Computed values

When Cu$_2$ZnPbS$_4$ (Pmn2$_1$, No. 31) is calculated with DFT-PBE, the density of states within about 0.4 eV of the Fermi energy is 0.424 states/eV per atom.
We ran DFT-PBEsol on HfZrTiN3 (P3m1) and found that its density of states within about 0.4 eV of the Fermi energy is 0.336 states/eV per atom.
When Ru$_2$Co$_2$NiSi$_{10}$ (R3m, No. 160) (-1.5% uniaxial strain along [0001]) is calculated with DFT-PBE, the density of states within about 0.4 eV of the Fermi energy is 0.360 states/eV per atom, the strain energy is 2.363 meV/atom and the stress along the uniaxial loading direction (positive for tension) is -3.484 GPa.
When Ru11Mo (Pmm2) is calculated with DFT-PBE, the density of states within about 0.4 eV of the Fermi energy is 0.861 states/eV per atom.
We ran DFT-r2SCAN on Sn$_2$Si$_4$C$_5$Ge (P3m1, No. 156) (+3.6% biaxial strain in the (10-10) plane) and found that its density of states within about 0.4 eV of the Fermi energy is 0.126 states/eV per atom, its strain energy is 37.28 meV/atom and its mean biaxial stress (tension positive) is 11.25 GPa.
When Hf3NbO8 (P-4m2) (+1.6% biaxial strain in the (110) plane) is calculated with DFT-r2SCAN (remark: doubtful: the average over energy may be far from the value at the Fermi level itself, and can even change the other way), the density of states within about 0.4 eV of the Fermi energy is 0.256 states/eV per atom.
When VCrSe$_2$ (C2/m, No. 12) is calculated with DFT-PBE, the density of states within about 0.4 eV of the Fermi energy is 0.628 states/eV per atom and the largest local spin magnetic moment μ$_{spin}$ is 3.413 Bohr magnetons.
We ran DFT-r2SCAN on Hf5ZrCN5 (P3m1) (at 8 GPa) and found that its density of states within about 0.4 eV of the Fermi energy is 0.265 states/eV per atom.
When Nb2WMoSe8 (Imm2) (-3% biaxial strain in the (010) plane) is calculated with PBE+D3(BJ), the density of states within about 0.4 eV of the Fermi energy is 0.433 states/eV per atom, the strain energy is 25.83 meV/atom and the mean biaxial stress (tension positive) is -6.890 GPa.
When Mo$_2$TaNbO$_8$ (Cmm2, No. 35) is calculated with DFT (LDA), the density of states within about 0.4 eV of the Fermi energy is 0.406 states/eV per atom.
We ran vdW-DF2 on Ti$_3$Ta$_2$Nb$_3$C$_4$ (P3m1, No. 156) (+2.4% biaxial strain in the (0001) plane) and found that its density of states within about 0.4 eV of the Fermi energy is 0.753 states/eV per atom.
When NbW$_2$MoSe$_8$ (Pmm2, No. 25) is calculated with TPSS, the density of states within about 0.4 eV of the Fermi energy is 0.263 states/eV per atom.
We ran DFT-r2SCAN on Li$_6$CoCl$_8$ Suzuki phase (remark: doubtful: the average over energy may be far from the value at the Fermi level itself, and can even change the other way) and found that its density of states within about 0.4 eV of the Fermi energy is 0.256 states/eV per atom and its spin polarization ratio near the Fermi energy is -99.76 %.
When CaFe2S4 (I41/amd) (at 9 GPa) is calculated with revPBE (remark: doubtful: the average over energy may be far from the value at the Fermi level itself, and can even change the other way), the density of states within about 0.4 eV of the Fermi energy is 0.518 states/eV per atom.
We ran rSCAN on MgCd3Cu2O6 (P3m1) (+1.6% biaxial strain in the (0001) plane, other dimensions held) and found that its density of states within about 0.4 eV of the Fermi energy is 0.276 states/eV per atom.
When HfV$_5$CN$_5$ (P3m1, No. 156) is calculated with DFT-PBE, the density of states within about 0.4 eV of the Fermi energy is 0.659 states/eV per atom.